- amorphous Si$_{3}$N$_{4}$ surface with 4.3 NH$_{2}$ nm⁻² and 4.3 NH nm⁻², reaction [C2H3O2]* + Ru(acac)3 → acac* + [C2H3O2]Ru(acac)2 (Ru(acac)3 = tris(acetylacetonato)ruthenium) at a full inhibitor layer of acetic acid (bound by AcOH + NH2* → C2H3O2* + NH3; 4.3 per nm²), less one molecule per cell,, 1.16 nm² cell, gas at 10 Pa: transition-state theory on optB88-vdW//r2SCAN+rVV10 (remark: not checked against measurements; its edge-sharing tetrahedra may be unusually reactive; one patch of a glass that a learned potential made; the slab has a lower form; with estimated vibrations) log10 of the net rate per site in s⁻¹, ignoring competing reactions (150 °C) -29.7, log10 of the net rate per site in s⁻¹, ignoring competing reactions (250 °C) -23.2, log10 of the net rate per site in s⁻¹, ignoring competing reactions (350 °C) -20.0
- clean Ru(0001) surface, reaction SiMe3(NMe2) → C5H14NSi* + H* (by C-H scission; SiMe3(NMe2) = (dimethylamino)trimethylsilane), 1.01 nm² cell, gas at 10 Pa: transition-state theory on rev-vdW-DF2//r2SCAN+rVV10 (remark: this method missed its lab check on sticking probabilities; assumes that the H is carried off) log10 of the net rate per site in s⁻¹, ignoring competing reactions (150 °C) 4.4, log10 of the net rate per site in s⁻¹, ignoring competing reactions (250 °C) 4.3, log10 of the net rate per site in s⁻¹, ignoring competing reactions (350 °C) 4.1, log10 of the net rate per site in s⁻¹, ignoring competing reactions (450 °C) 3.4
- methylated amorphous SiO$_{2}$ with 2.8 Si-CH$_{3}$/nm² and 1.4 OH/nm² (model of SiOCH), reaction O-H* + Ru(EtCp)2 → O-Ru(EtCp)* + EtCpH (Ru(EtCp)2 = bis(ethylcyclopentadienyl)ruthenium), 1.45 nm² cell, gas at 10 Pa: transition-state theory on optB88-vdW//r2SCAN+rVV10 (remark: r2SCAN+rVV10 missed its lab check on sticking probabilities; a higher saddle may lie on the way; one patch of a glass that a learned potential made; the product can fall back, so it assumes a further step that takes 1 s; the slab may have a lower form) log10 of the net rate per site in s⁻¹, ignoring competing reactions (150 °C) -13.9, log10 of the net rate per site in s⁻¹, ignoring competing reactions (250 °C) -10.6, log10 of the net rate per site in s⁻¹, ignoring competing reactions (350 °C) -8.3, log10 of the net rate per site in s⁻¹, ignoring competing reactions (450 °C) -6.8
- adsorbate-free amorphous HfO$_{2}$, reaction MoOCl4 → MoOCl3* + Cl*, 1.19 nm² cell, gas at 10 Pa: transition-state theory on optB88-vdW//r2SCAN+rVV10 (remark: r2SCAN+rVV10 missed its lab check on sticking probabilities; an upper limit; no saddle was found; one patch of a glass that a learned potential made; other bonds change too; the adsorbed molecule has a nearly broken bond) log10 of the net rate per site in s⁻¹, ignoring competing reactions (150 °C) 4.2, log10 of the net rate per site in s⁻¹, ignoring competing reactions (250 °C) 4.2, log10 of the net rate per site in s⁻¹, ignoring competing reactions (350 °C) 4.1, log10 of the net rate per site in s⁻¹, ignoring competing reactions (450 °C) 4.1
- clean W(110) surface, reaction HfCl4 → HfCl3* + Cl* at a full inhibitor layer of diethyl sulfide (bound by Et2S → C2H5S* + C2H5*; 2.7 per nm²), 1.48 nm² cell, gas at 10 Pa: transition-state theory on r2SCAN+rVV10 (remark: not checked against measurements; from a constrained structure, not a true saddle; the product can fall back, so it assumes a further step that takes 1 s; the top may be a constrained point on the way into the layer; with estimated vibrations) log10 of the net rate per site in s⁻¹, ignoring competing reactions (150 °C) -3.6, log10 of the net rate per site in s⁻¹, ignoring competing reactions (250 °C) -4.7, log10 of the net rate per site in s⁻¹, ignoring competing reactions (350 °C) -6.2
- amorphous Al$_{2}$O$_{3}$ with 7.2 OH per 100 Å² of surface, reaction [C4H10O3P]* + Mo(PhEt)2 → [C4H10O3P]Mo(PhEt)* + PhEt (Mo(PhEt)2 = bis(ethylbenzene)molybdenum) at a full inhibitor layer of butylphosphonic acid (bound by BuPO3H2 + OH* → PC4H10O3* + H2O; 5.4 per nm²), less one molecule per cell,, 1.11 nm² cell, gas at 10 Pa: transition-state theory on r2SCAN+rVV10 (remark: not checked against measurements; crowded by its periodic images; from a constrained structure, not a true saddle; one patch of a glass that a learned potential made; the products lie above the transition state; the reference layer relaxed to a lower form; the separated products may be too high; the slab has a lower form; with estimated vibrations) log10 of the net rate per site in s⁻¹, ignoring competing reactions (150 °C) -23.9, log10 of the net rate per site in s⁻¹, ignoring competing reactions (250 °C) -19.1, log10 of the net rate per site in s⁻¹, ignoring competing reactions (350 °C) -16.0
- bare TiN(100), reaction [C4H9S]* + Hf(NMe2)4 → NMe2* + [C4H9S]Hf(NMe2)3 (Hf(NMe2)4 = tetrakis(dimethylamido)hafnium) at a full inhibitor layer of butanethiol (bound by BuSH → C4H9S* + ½ H2; 5.6 per nm²), less one molecule per cell,, 1.78 nm² cell, gas at 10 Pa: transition-state theory on rev-vdW-DF2//r2SCAN+rVV10 (remark: not checked against measurements; from a constrained structure, not a true saddle; its electronic state is in doubt; the final products' energy is unknown; the reference layer relaxed to a lower form; with estimated vibrations) log10 of the net rate per site in s⁻¹, ignoring competing reactions (150 °C) -44.4, log10 of the net rate per site in s⁻¹, ignoring competing reactions (250 °C) -37.3, log10 of the net rate per site in s⁻¹, ignoring competing reactions (350 °C) -32.5
- clean Mo(110) surface, reaction MoCp2H2 → MoH(C5H5)2* + H* (MoCp2H2 = bis(cyclopentadienyl)dihydridomolybdenum) at a full inhibitor layer of acetic acid (bound by AcOH → C2H3O* + O* + ½ H2; 3.9 per nm²), 1.54 nm² cell, gas at 10 Pa: transition-state theory on optB88-vdW//r2SCAN+rVV10 (remark: not checked against measurements; a higher saddle may lie on the way; a spectator ligand has slipped on or left its metal; assumes that the H is carried off; with estimated vibrations) log10 of the net rate per site in s⁻¹, ignoring competing reactions (150 °C) 1.6, log10 of the net rate per site in s⁻¹, ignoring competing reactions (250 °C) 1.0, log10 of the net rate per site in s⁻¹, ignoring competing reactions (350 °C) 0.6